Task: estimate the r2SCAN+rVV10 result for a neutral missing sulfur atom (V_S) in monoclinic Zn₃TeS₂ (Cc, monoclinic).
Answer: change of the net moment by a vacancy 0.00 μB

Task: estimate the r2SCAN meta-GGA result for a neutral missing oxygen atom (V_O) in tetragonal AlGaNiO₄ (P4₁22, tetragonal).
Answer: change of the net moment by a vacancy 0.00 μB

Q: What does r2SCAN meta-GGA give for a neutral missing yttrium atom (V_Y) in orthorhombic AlCo₂Y₂ (Immm, orthorhombic)?
A: The change of the net moment by a vacancy is -0.85 μB.

Task: estimate the r2SCAN meta-GGA result for a neutral missing oxygen atom (V_O) in 2H-CoBaO₃ (P6₃/mmc, hexagonal).
Answer: change of the net moment by a vacancy 0.00 μB

Task: estimate the r2SCAN meta-GGA result for a neutral missing manganese atom (V_Mn) in tetragonal Pt₂MnTi (P4/mmm, tetragonal).
Answer: change of the net moment by a vacancy -3.16 μB

Q: What does r2SCAN meta-GGA give for a neutral missing zirconium atom (V_Zr) in 1T-ZrTe₂?
A: The change of the net moment by a vacancy is 0.00 μB.

Q: What does DFT-LDA give for a neutral missing indium atom (V_In) in tetragonal In₃Rh₄Sc (I4/mmm, tetragonal)?
A: The change of the net moment by a vacancy is 0.00 μB.

Task: estimate the r2SCAN meta-GGA result for a neutral missing manganese atom (V_Mn) in tetragonal AlMn₆Si (P4/mmm, tetragonal).
Answer: change of the net moment by a vacancy 5.89 μB